formula, space group, system, method, remark, result
a-SiO2 on a-InGaZnO4, -, Zn atom (bonded to 3 O at 1.90 to 2.07 Å and 1 N at 2.00 Å; bonded to the added N; 1.1 Å into the amorphous InGaZnO4 from the interface) at an O vacancy with added N (charge -1; at the interface) in a stack, r2SCAN ΔSCF on HSE06 geometries, atoms' shifts narrowly missed their lab check; one small model of the interface; includes a wider rearrangement of the stack, core-level Zn 2p binding-energy shift (relative to the same atom without the defect) -0.37 eV
amorphous oxide with a metal composition of In:Ga:Zn = 1:1:2, -, "Zn atom (neighbours O at 1.90, 1.95 and 1.96 Å; H at 1.71 Å; nearest metal Ga at 2.85 Å; 1.71 Å from the defect) at interstitial H (charge -1; as H on metal; nearest metals Zn at 1.7 Å, Ga at 1.7 Å, Zn at 2.6 Å, Ga at 3.2 Å and In at 3.3 Å)", HSE06 ΔSCF on r2SCAN geometries, "not checked against measurements; a learned potential made the glass; usually not the lowest form at this charge; includes a lasting rearrangement of the glass; without the cell's charged background, about 0.2 eV higher per unit of positive charge", core-level Zn 2p binding-energy shift (relative to its element's mean in the defect-free film) -0.21 eV
amorphous oxide with a metal composition of In:Ga:Zn = 1:3:6, -, "Zn atom (with a share of the trapped electrons; neighbours O at 1.93 and 1.98 Å; nearest metal Zn at 2.47 Å; 1.63 Å from the defect) at an O vacancy with one H 4.2 Å away (charge -1; as H on metal; the missing O was bonded to 1 Ga and 3 Zn; the metals nearest to the vacant site are Zn at 1.4 Å, Zn at 1.4 Å, Zn at 1.6 Å, Zn at 3.4 Å and Zn at 3.4 Å)", HSE06 ΔSCF on r2SCAN geometries, "not checked against measurements; a learned potential made the glass; metals trap two of the electrons, and in HSE06 such forms are almost never as stable as charge +1; without the cell's charged background, about 0.2 eV higher per unit of positive charge", core-level Zn 2p binding-energy shift (relative to its element's mean in the defect-free film) 0.10 eV
amorphous gallium zinc oxide with an atomic Ga:Zn ratio of 1:2, -, "Zn atom (with a share of the trapped electrons; neighbours O at 2.00, 2.13 and 2.19 Å; nearest metal Ga at 2.70 Å; 1.56 Å from the defect) at an O vacancy (charge 0; the missing O was bonded to 1 Ga and 2 Zn; nearest metals Zn at 1.6 Å, Zn at 1.6 Å, Ga at 1.6 Å, Zn at 3.3 Å and Zn at 3.4 Å)", HSE06 ΔSCF on r2SCAN geometries, not checked against measurements; a learned potential made the glass, core-level Zn 2p binding-energy shift (relative to its element's mean in the defect-free film) 0.51 eV
amorphous oxide with a metal composition of In:Ga:Zn = 3:2:1, -, "Zn atom (neighbours O at 1.94, 1.99, 2.08 and 2.17 Å; H at 1.85 Å; nearest metal In at 3.08 Å; 1.85 Å from the defect) at interstitial H (charge -1; as H on metal; nearest metals Zn at 1.8 Å, In at 1.9 Å, Ga at 2.6 Å, Ga at 3.0 Å and In at 3.0 Å)", HSE06 ΔSCF on r2SCAN geometries, "not checked against measurements; a learned potential made the glass; usually not the lowest form at this charge; without the cell's charged background, about 0.2 eV higher per unit of positive charge", core-level Zn 2p binding-energy shift (relative to its element's mean in the defect-free film) -0.17 eV
amorphous indium zinc oxide with an atomic In:Zn ratio of 1:5, -, "Zn atom (neighbours O at 1.97, 2.01, 2.02 and 2.02 Å; nearest metal Zn at 2.93 Å; 2.94 Å from the defect) at interstitial H (charge +1; as a hydroxyl; nearest metals Zn at 2.3 Å, Zn at 2.4 Å, Zn at 2.5 Å, Zn at 2.5 Å and Zn at 2.8 Å)", HSE06 ΔSCF on r2SCAN geometries, "not checked against measurements; a learned potential made the glass; without the cell's charged background, about 0.2 eV higher per unit of positive charge", core-level Zn 2p binding-energy shift (relative to its element's mean in the defect-free film) 0.11 eV
amorphous gallium zinc oxide with an atomic Ga:Zn ratio of 1:5, -, "Zn atom (neighbours O at 1.95, 1.98, 1.99 and 2.09 Å; nearest metal Zn at 2.81 Å; 2.42 Å from the defect) at interstitial H (charge +1; as a hydroxyl; nearest metals Zn at 2.4 Å, Zn at 2.5 Å, Zn at 2.5 Å, Zn at 2.6 Å and Zn at 2.6 Å)", LAK ΔSCF on r2SCAN geometries, "not checked against measurements; a learned potential made the glass; without the cell's charged background, about 0.2 eV higher per unit of positive charge", core-level Zn 2p binding-energy shift (relative to its element's mean in the defect-free film) 0.47 eV
amorphous oxide with a metal composition of In:Ga:Zn = 2:1:2, -, nearest metal to an H on metal at interstitial H (charge -1), LAK ΔSCF on r2SCAN geometries, "not checked against measurements; a learned potential made the glass; without the cell's charged background, about 0.2 eV higher per unit of positive charge; some sites include a lasting rearrangement of the glass; most sites probably have a lower form", "core-level Zn 2p binding-energy shift (relative to its element's mean in the defect-free film, mean over the 12 sites where it's bonded to 3 O and 1 H) -0.07 eV; core-level Zn 2p binding-energy shift (relative to its element's mean in the defect-free film, mean over the 4 sites where it's bonded to 4 O and 1 H) -0.25 eV"
amorphous oxide with a metal composition of In:Ga:Zn = 5:1:6, -, "Zn atom (neighbours O at 1.97, 1.97, 1.98 and 2.01 Å; nearest metal Zn at 2.84 Å; 2.41 Å from the defect) at interstitial H (charge +1; as a hydroxyl; nearest metals Zn at 2.4 Å, In at 2.5 Å, In at 2.6 Å, In at 2.7 Å and In at 3.0 Å)", r2SCAN ΔSCF, "not checked against measurements; a learned potential made the glass; the structure isn't a minimum in HSE06; without the cell's charged background, about 0.2 eV higher per unit of positive charge", core-level Zn 2p binding-energy shift (relative to its element's mean in the defect-free film) 0.25 eV
amorphous In-Ga-Zn oxide (In:Ga:Zn = 1:1:4), -, nearest metal to an H on metal at an O vacancy holding one H (charge -1; with two electrons trapped on metals), LAK ΔSCF on r2SCAN geometries, "not checked against measurements; a learned potential made the glass; without the cell's charged background, about 0.2 eV higher per unit of positive charge; most sites may ionize in a larger cell; some sites include a lasting rearrangement of the glass; most sites are probably less stable than at charge +1", "core-level Zn 2p binding-energy shift (relative to its element's mean in the defect-free film, mean over the 3 sites where it's bonded to 2 O and 1 H) 0.30 eV; core-level Zn 2p binding-energy shift (relative to its element's mean in the defect-free film, mean over the 12 sites where it's bonded to 3 O and 1 H) 0.07 eV"
cubic GaAs, -, "As_Ga–Zn_Ga, charge +1, atom: Zn with 4 As at 2.42 to 2.48 Å, part of the defect", HSE06 ΔSCF on r2SCAN geometries, "such values missed their lab check, which had only other elements; one k-point can split like atoms by about 0.3 eV", core-level Zn 2p binding-energy shift (relative to Zn on Ga's site at charge -1) 0.56 eV
amorphous oxide with a metal composition of In:Ga:Zn = 2:1:1, -, "Zn atom (neighbours O at 1.90, 1.92 and 2.15 Å; H at 1.70 Å; nearest metal In at 2.88 Å; 1.7 Å from the defect) at an O vacancy holding one H (charge -1; as H on metal; the missing O was bonded to 3 In and 1 Zn; nearest metals Zn at 1.7 Å, In at 1.9 Å, In at 2.0 Å, In at 2.4 Å and Ga at 3.7 Å)", r2SCAN ΔSCF, "not checked against measurements; a learned potential made the glass; it may ionize in a larger cell; metals trap two of the electrons, and in HSE06 such forms are almost never as stable as charge +1; without the cell's charged background, about 0.2 eV higher per unit of positive charge", core-level Zn 2p binding-energy shift (relative to its element's mean in the defect-free film) 0.01 eV
amorphous gallium zinc oxide with an atomic Ga:Zn ratio of 1:1, -, "Zn atom (neighbours O at 1.91, 1.98, 2.00 and 2.04 Å; nearest metal Ga at 3.11 Å; 2.27 Å from the defect) at interstitial H (charge +1; as a hydroxyl; nearest metals Zn at 2.3 Å, Ga at 2.3 Å, Zn at 2.4 Å, Ga at 2.6 Å and Ga at 2.6 Å)", r2SCAN ΔSCF, "not checked against measurements; a learned potential made the glass; without the cell's charged background, about 0.2 eV higher per unit of positive charge", core-level Zn 2p binding-energy shift (relative to its element's mean in the defect-free film) 0.11 eV
cubic ZnS, -, "Al_Zn, charge +1, atom: Zn with 4 S at 2.32 to 2.40 Å, 3.8 Å from the defect", PBEsol ΔSCF on r2SCAN geometries, "such values missed their lab check, which had only other elements", core-level Zn 2p binding-energy shift (relative to the perfect crystal) 0.43 eV
amorphous In-Zn oxide (In:Zn = 1:3), -, "Zn atom (neighbours O at 1.93, 1.99 and 1.99 Å; H at 1.66 Å; nearest metal Zn at 2.82 Å; 1.66 Å from the defect) at an O vacancy holding one H (charge -1; as H on metal; the missing O was bonded to 1 In and 3 Zn; nearest metals In at 1.5 Å, Zn at 1.8 Å, Zn at 1.9 Å, Zn at 2.2 Å and In at 3.3 Å)", r2SCAN ΔSCF, "not checked against measurements; a learned potential made the glass; it may ionize in a larger cell; metals trap two of the electrons, and in HSE06 such forms are almost never as stable as charge +1; without the cell's charged background, about 0.2 eV higher per unit of positive charge", core-level Zn 2p binding-energy shift (relative to its element's mean in the defect-free film) 0.09 eV
amorphous indium zinc oxide with an atomic In:Zn ratio of 2:1, -, "Zn atom (neighbours O at 2.11, 2.12, 2.15 and 2.25 Å; H at 1.64 Å; nearest metal Zn at 3.14 Å; 1.64 Å from the defect) at interstitial H (charge -1; as H on metal; nearest metals Zn at 1.6 Å, Zn at 2.4 Å, In at 2.7 Å, In at 3.3 Å and In at 3.4 Å)", HSE06 ΔSCF on r2SCAN geometries, "not checked against measurements; a learned potential made the glass; usually not the lowest form at this charge; without the cell's charged background, about 0.2 eV higher per unit of positive charge", core-level Zn 2p binding-energy shift (relative to its element's mean in the defect-free film) -0.03 eV
amorphous In-Ga-Zn oxide (In:Ga:Zn = 1:3:2), -, "Zn atom (with a share of the trapped electrons; neighbours O at 1.98, 2.02 and 2.10 Å; nearest metal Ga at 2.47 Å; 1.61 Å from the defect) at an O vacancy with one H 3.9 Å away (charge -1; as H on metal; the missing O was bonded to 1 Ga and 3 Zn; the metals nearest to the vacant site are Ga at 1.6 Å, Zn at 1.6 Å, Ga at 2.0 Å, Ga at 3.2 Å and Ga at 3.3 Å)", r2SCAN ΔSCF, "not checked against measurements; a learned potential made the glass; it may ionize in a larger cell; metals trap two of the electrons, and in HSE06 such forms are almost never as stable as charge +1; without the cell's charged background, about 0.2 eV higher per unit of positive charge", core-level Zn 2p binding-energy shift (relative to its element's mean in the defect-free film) -0.52 eV
CuAu-I ordered GaInAs2, P-4m2, "S_As–Zn_Ga, In and Ga in alternate (001) planes (the real alloy is mostly random), charge 0, atom: Zn with 3 As at 2.45 to 2.46 Å and 1 S at 2.58 Å, part of the defect", PBEsol ΔSCF on r2SCAN geometries, "such values missed their lab check, which had only other elements; one k-point can split like atoms by about 0.3 eV", core-level Zn 2p binding-energy shift (relative to Zn on Ga's site at charge -1) 0.43 eV
amorphous oxide with a metal composition of In:Ga:Zn = 4:1:1, -, "Zn atom (neighbours O at 1.90, 1.98 and 2.12 Å; H at 1.75 Å; nearest metal In at 3.04 Å; 1.75 Å from the defect) at interstitial H (charge -1; as H on metal; nearest metals Zn at 1.8 Å, In at 1.8 Å, Zn at 3.2 Å, Ga at 3.4 Å and Ga at 3.7 Å)", HSE06 ΔSCF on r2SCAN geometries, "not checked against measurements; a learned potential made the glass; usually not the lowest form at this charge; includes a lasting rearrangement of the glass; without the cell's charged background, about 0.2 eV higher per unit of positive charge", core-level Zn 2p binding-energy shift (relative to its element's mean in the defect-free film) -0.03 eV
amorphous indium zinc oxide with an atomic In:Zn ratio of 1:2, -, "Zn atom (neighbours O at 1.89, 2.01, 2.02 and 2.03 Å; nearest metal Zn at 2.72 Å; 2.65 Å from the defect) at an O vacancy (charge +2; the missing O was bonded to 1 In and 3 Zn; nearest metals Zn at 1.9 Å, Zn at 2.3 Å, In at 2.3 Å, Zn at 2.6 Å and Zn at 2.9 Å)", LAK ΔSCF on r2SCAN geometries, "not checked against measurements; a learned potential made the glass; without the cell's charged background, about 0.2 eV higher per unit of positive charge", core-level Zn 2p binding-energy shift (relative to its element's mean in the defect-free film) 0.14 eV
amorphous oxide with a metal composition of In:Ga:Zn = 1:4:1, -, "Zn atom (neighbours O at 1.91, 1.97 and 2.01 Å; H at 1.71 Å; nearest metal Zn at 2.71 Å; 1.71 Å from the defect) at an O vacancy holding one H (charge +1; as H on metal; the missing O was bonded to 1 In, 1 Ga and 2 Zn; nearest metals Zn at 1.9 Å, Zn at 1.9 Å, In at 2.2 Å, Ga at 2.5 Å and Ga at 3.6 Å)", r2SCAN ΔSCF, "not checked against measurements; a learned potential made the glass; without the cell's charged background, about 0.2 eV higher per unit of positive charge", core-level Zn 2p binding-energy shift (relative to its element's mean in the defect-free film) 0.56 eV
amorphous oxide with a metal composition of In:Ga:Zn = 5:1:3, -, "Zn atom (neighbours O at 2.00, 2.01, 2.03, 2.04 and 2.48 Å; nearest metal Zn at 2.80 Å), quenched structure 6, no defects", HSE06 ΔSCF on r2SCAN geometries, not checked against measurements; a learned potential made the glass, core-level Zn 2p binding-energy shift (relative to its element's mean in the defect-free film) 0.06 eV
amorphous In-Ga-Zn oxide (In:Ga:Zn = 1:2:1), -, "Zn atom (with a share of the trapped electrons; neighbours O at 1.97, 2.02 and 2.22 Å; nearest metal Ga at 2.44 Å; 2.02 Å from the defect) at an O vacancy with one H 2.4 Å away (charge -1; as H on metal; the missing O was bonded to 3 Ga; the metals nearest to the vacant site are Ga at 1.4 Å, Zn at 2.0 Å, Ga at 2.3 Å, Zn at 3.0 Å and Ga at 3.2 Å)", HSE06 ΔSCF on r2SCAN geometries, "not checked against measurements; a learned potential made the glass; metals trap two of the electrons, and in HSE06 such forms are almost never as stable as charge +1; without the cell's charged background, about 0.2 eV higher per unit of positive charge", core-level Zn 2p binding-energy shift (relative to its element's mean in the defect-free film) 0.05 eV
a-Al2O3 on a-InGaZnO4, -, Zn atom (bonded to 3 O at 1.91 to 2.11 Å and 1 S at 2.27 Å; bonded to the added S; 1.7 Å into the amorphous InGaZnO4 from the interface) at an O vacancy with added S (charge 0; 2.6 Å into the amorphous InGaZnO4 from the interface) in a stack, HSE06 ΔSCF, atoms' shifts narrowly missed their lab check; one small model of the interface, core-level Zn 2p binding-energy shift (relative to the same atom without the defect) 0.07 eV